Calculated properties

When solid Mn(C14H23)2 (C14H23 has SMILES CC(C)c1cc(C(C)C)c(C(C)C)[cH-]1) (molecular solid, P$\bar{1}$, 1 f.u. per primitive cell) is calculated with rev-vdW-DF2, the mean Mn-C bond length is 2.121 Å, the shortest intermolecular H-H contact is 2.28 Å, the shortest intermolecular C-H contact is 2.90 Å and the shortest intermolecular C-C contact is 3.71 Å.